Computed values

DFT-PBE gives monoclinic AuO7RuV2 (space group C2) (remark: doubtful) an electronic DOS in a window of about ±0.4 eV centered on the Fermi energy of 0.335 states/eV per atom and a spin polarization ratio near the Fermi energy of -62.05 %.